First-principles data

DD-PBE0 on HSE06 geometries predicts that Sn on Ga's site next to a vacancy of Ga in zinc-blende GaAs (F-43m) (charge -1, spin 1/2, about C1 symmetry, nucleus: As with 4 Ga at 2.45 to 2.48 Å, 4.09 Å from the atom with the most spin) (remark: probably depends on the cell's size; sensitive to the k-mesh; the isotropic part lacks core polarization) has a ⁷⁵As isotropic hyperfine coupling constant a_iso of 12.3 MHz and a b(⁷⁵As) (anisotropic hf term, A∥ = a + 2b) of 17.4 MHz.